formula & symmetry & case & theory & remark & result \\
\hline
alpha-Al2O3 & R-3c & C on O's site next to Mg on Al's site, in its lowest form at each charge & DFT-HSE06 & the supercell may bias an open shell's anisotropy; not checked against measurements & change in formation energy at a hydrostatic volume change of -1.5% (charge -1, Fermi level at the valence band top) 244 meV; change in formation energy at a hydrostatic volume change of +1.5% (charge -1, Fermi level at the valence band top) -242 meV; change in formation energy at -2% biaxial strain in the (001) plane (charge -1, Fermi level at the valence band top) 390 meV; change in formation energy at +2% biaxial strain in the (001) plane (charge -1, Fermi level at the valence band top) -638 meV; change in formation energy at -1% strain under uniaxial stress along [100] in the most favourable orientation (charge -1, Fermi level at the valence band top) 41 meV; change in formation energy at +1% strain under uniaxial stress along [100] in the most favourable orientation (charge -1, Fermi level at the valence band top) -141 meV \\
ferroelectric orthorhombic HfO₂ & - & La(Hf)-Y(Hf) pair, lowest-energy structure taken separately for each charge & DFT-HSE06 & not checked against measurements & change in formation energy at a hydrostatic volume change of -1.5% (charge 0) 425 meV; change in formation energy at a hydrostatic volume change of +1.5% (charge 0) -417 meV; change in formation energy at -2% biaxial strain in the (001) plane (charge 0) 684 meV; change in formation energy at +2% biaxial strain in the (001) plane (charge 0) -649 meV; change in formation energy at -1% strain under uniaxial stress along [100] (charge 0) 108 meV; change in formation energy at +1% strain under uniaxial stress along [100] (charge 0) -108 meV \\
4H-SiC & - & C(Si)-Si(C) pair, lowest-energy structure taken separately for each charge & DFT-HSE06 & not checked against measurements & change in formation energy at a hydrostatic volume change of -1.5% (charge 0) 97 meV; change in formation energy at a hydrostatic volume change of +1.5% (charge 0) -96 meV; change in formation energy at -2% biaxial strain in the (001) plane (charge 0) 222 meV; change in formation energy at +2% biaxial strain in the (001) plane (charge 0) -229 meV; change in formation energy at -1% strain under uniaxial stress along [100] in the most favourable orientation (charge 0) 37 meV; change in formation energy at +1% strain under uniaxial stress along [100] in the most favourable orientation (charge 0) -49 meV \\
HfSiO4 & I41/amd & Al on Si's site next to Al on Si's site, in its lowest form at each charge & DFT-HSE06 & the pair may not be bound; not checked against measurements & change in formation energy at a hydrostatic volume change of -1.5% (charge -2, Fermi level at the valence band top) 237 meV; change in formation energy at a hydrostatic volume change of +1.5% (charge -2, Fermi level at the valence band top) -239 meV; change in formation energy at -2% biaxial strain in the (001) plane (charge -2, Fermi level at the valence band top) 188 meV; change in formation energy at +2% biaxial strain in the (001) plane (charge -2, Fermi level at the valence band top) -175 meV; change in formation energy at -1% strain under uniaxial stress along [100] in the most favourable orientation (charge -2, Fermi level at the valence band top) 39 meV; change in formation energy at +1% strain under uniaxial stress along [100] in the most favourable orientation (charge -2, Fermi level at the valence band top) -43 meV \\
GaAs & - & C(As)-Ga(As) pair, lowest-energy structure taken separately for each charge & DFT-HSE06 & the spin is unsure & change in formation energy at a hydrostatic volume change of -1.5% (charge 0) -125 meV; change in formation energy at a hydrostatic volume change of +1.5% (charge 0) 112 meV; change in formation energy at -2% biaxial strain in the (001) plane in the most favourable orientation (charge 0) -367 meV; change in formation energy at +2% biaxial strain in the (001) plane in the most favourable orientation (charge 0) 58 meV; change in formation energy at -1% strain under uniaxial stress along [110] in the most favourable orientation (charge 0) -93 meV; change in formation energy at +1% strain under uniaxial stress along [110] in the most favourable orientation (charge 0) 4 meV \\
C & Fd-3m & Al on C's site next to Be on C's site, in its lowest form at each charge & DFT-HSE06 & - & change in formation energy at a hydrostatic volume change of -1.5% (charge -1, Fermi level at the valence band top) 438 meV; change in formation energy at a hydrostatic volume change of +1.5% (charge -1, Fermi level at the valence band top) -436 meV; change in formation energy at -2% biaxial strain in the (001) plane in the most favourable orientation (charge -1, Fermi level at the valence band top) 850 meV; change in formation energy at +2% biaxial strain in the (001) plane in the most favourable orientation (charge -1, Fermi level at the valence band top) -1309 meV; change in formation energy at -1% strain under uniaxial stress along [110] in the most favourable orientation (charge -1, Fermi level at the valence band top) 82 meV; change in formation energy at +1% strain under uniaxial stress along [110] in the most favourable orientation (charge -1, Fermi level at the valence band top) -427 meV \\